We ran r²SCAN on the recoil ejection of SiH from the surface of H-terminated Si0.5Ge0.5(100)-(2×1), one H per dimer atom, with added O at 6.5 nm⁻² (recoil group: whole SiH, direction: outward normal, Si-O bonds to surface: 3, depth of group's Si below highest atom: 1.21 Å, cell: 1.22 nm², temperature: 0 K) (remark: Bader's method divides the host's own bonds unreliably) and found that its Bader charge of the kicked Si (before the kick) is 3.07 e.